{"formula": "InGa5B2P8", "sg": "R3m", "xc": "r2SCAN meta-GGA", "lowest zone-center optical phonon frequency (negative if imaginary) [cm^-1]": 41.59}
{"formula": "PdPtAgAl", "sg": "I4/mmm", "xc": "r2SCAN meta-GGA", "lowest zone-center optical phonon frequency (negative if imaginary) [cm^-1]": 84.21}